DFT results

Crystal & Space group & Theory & Remark & net spin moment [μB/atom] \\
\hline
Ca3Au2Cd3 & P-62m & DFT (r2SCAN) & - & 0.0 \\
KAsS2 & Cc & DFT (r2SCAN) & - & 0.0 \\
Y15GaGe16O56 & Cm & DFT (r2SCAN) & - & 0.0 \\
Ba2ZnP2 & Ibam & DFT (r2SCAN) & - & 0.0 \\
Sr4Bi2S & I4/mmm & r²SCAN+rVV10 & - & 0.0 \\
Sc3SnB & Pm-3m & DFT-PBEsol & - & 0.0 \\
FePt3Be2 & P4/mmm & DFT (r2SCAN) & - & 0.6 \\
ZrBi & Cmcm & r²SCAN+rVV10 & - & 0.0 \\
Ag8In3 & C2/m & DFT (r2SCAN) & - & 0.0 \\
Ba3Al3N5 & P-1 & hybrid DFT (HSE06) & - & 0.0 \\
Sb3AsTe6 & P21/m & r²SCANh & - & 0.0 \\
Ni8As & I4/mmm & DFT (r2SCAN) & - & 0.5 \\
NaAu2Al2 & P4/nmm & DFT (r2SCAN) & - & 0.0 \\
CaAg2Al3 & P6/mmm & DFT-PBEsol & - & 0.0 \\
α-LaB3O6 & - & DFT (r2SCAN) & - & 0.0 \\
BeIn2SiN4 & I-42m & DFT (r2SCAN) & - & 0.0 \\
GeMoO4 & C2/m & hybrid DFT (HSE06) & - & 0.0 \\
Ta4Ga2N & Pbam & r²SCAN+rVV10 & - & 0.0 \\
CaTi2N3 & P-3m1 & DFT (r2SCAN) & - & 0.0 \\
Ag2HgO2 & P43212 & DFT (r2SCAN) & - & 0.0 \\
SrIn & Fdd2 & r²SCAN+rVV10 & - & 0.0 \\
Ti2Cd & I4/mmm & DFT (r2SCAN) & - & 0.0 \\
Ca2Zn6Si3 & P-62m & DFT (r2SCAN) & - & 0.0 \\
NiCrTe4 & P2/m & r²SCAN+rVV10 & - & 0.0 \\
Ca8Y7Bi8SnSe32 & C2/m & HSEsol & the magnetic order is undecided & 0.0 \\
Ti11O18 & P1 & r²SCAN+rVV10 & the magnetic order is undecided & 0.0 \\
Mg2Al2Po5 & P-3m1 & DFT (r2SCAN) & - & 0.0 \\
Mg8Ga16Te16Se15S & P1 & HSEsol & - & 0.0 \\
Pt3Cd2Ge & R-3m & DFT (r2SCAN) & - & 0.0 \\
Sc2S3 & Fddd & r²SCAN+rVV10 & - & 0.0 \\
SmPd3Te4 & Pm-3n & DFT (r2SCAN) & 4f moments left out & 0.0 \\
MgZrBi & P4/nmm & DFT-PBEsol & - & 0.0 \\